First-principles data

crystal, symmetry, method, result
UHSeS, R3m, r2SCAN+rVV10, field gradient Vzz (H) -0.62 ×10²¹ V/m²; field gradient's asymmetry (H) 0.00; quadrupole coupling size (H) 0.043 MHz; highest NQR line (H) 0.032 MHz; field gradient Vzz (Se) 2.01 ×10²¹ V/m²; field gradient's asymmetry (Se) 0.00
Rb3AcNb2O8, P-3m1, DFT-r2SCAN, field gradient Vzz (Ac) -21.1 ×10²¹ V/m²; field gradient's asymmetry (Ac) 0.00; field gradient Vzz (Nb) -4.31 ×10²¹ V/m²; field gradient's asymmetry (Nb) 0.00; quadrupole coupling size (Nb) 33.4 MHz; highest NQR line (Nb) 5.56 MHz
K2NaGaP2, Ibam, r2SCAN+rVV10, field gradient Vzz (P) -5.76 ×10²¹ V/m²; field gradient's asymmetry (P) 0.22
KCoHfSe3, P2_1/m, DFT-r2SCAN, field gradient Vzz (K) -1.18 ×10²¹ V/m²; field gradient's asymmetry (K) 0.00; quadrupole coupling size (K) 1.72 MHz; highest NQR line (K) 0.861 MHz; field gradient Vzz (Co) 2.57 ×10²¹ V/m²; field gradient's asymmetry (Co) 0.07
CuNbO3, P2_1/c, DFT-r2SCAN, field gradient Vzz (Cu) 6.50 ×10²¹ V/m²; field gradient's asymmetry (Cu) 0.13; quadrupole coupling size (Cu) 34.6 MHz; highest NQR line (Cu) 17.4 MHz; field gradient Vzz (Nb) 5.03 ×10²¹ V/m²; field gradient's asymmetry (Nb) 0.86
PuAsOSe2, Pccm, DFT-r2SCAN, field gradient Vzz (As) 9.14 ×10²¹ V/m²; field gradient's asymmetry (As) 0.32; quadrupole coupling size (As) 68.7 MHz; highest NQR line (As) 34.9 MHz
Bi2SeS2, Immm, r2SCAN+rVV10, field gradient Vzz (Bi) 14.4 ×10²¹ V/m²; field gradient's asymmetry (Bi) 0.01; quadrupole coupling size (Bi) 147 MHz; highest NQR line (Bi) 24.5 MHz; field gradient Vzz (Se) -27.1 ×10²¹ V/m²; field gradient's asymmetry (Se) 0.11
Sc2Fe3Al, R-3m, DFT-r2SCAN, field gradient Vzz (Al) -1.56 ×10²¹ V/m²; field gradient's asymmetry (Al) 0.00; quadrupole coupling size (Al) 5.54 MHz; highest NQR line (Al) 1.66 MHz
Ca2Pd3PtSi4, P-4m2, DFT-r2SCAN, field gradient Vzz (Ca) 0.86 ×10²¹ V/m²; field gradient's asymmetry (Ca) 0.26; quadrupole coupling size (Ca) 0.844 MHz; highest NQR line (Ca) 0.180 MHz
LiPrGe2, Pnma, DFT-r2SCAN, field gradient Vzz (Li) -0.03 ×10²¹ V/m²
Ce2OsRhAs2O2, P-4m2, DFT-r2SCAN, field gradient Vzz (Rh) 4.35 ×10²¹ V/m²; field gradient's asymmetry (Rh) 0.00; field gradient Vzz (As) -6.50 ×10²¹ V/m²; field gradient's asymmetry (As) 0.72; quadrupole coupling size (As) 48.9 MHz; highest NQR line (As) 26.4 MHz
Sr5Ca2Bi5, C2/m, r2SCAN+rVV10, field gradient Vzz (Ca) 1.43 ×10²¹ V/m²; field gradient's asymmetry (Ca) 0.86; quadrupole coupling size (Ca) 1.41 MHz; highest NQR line (Ca) 0.278 MHz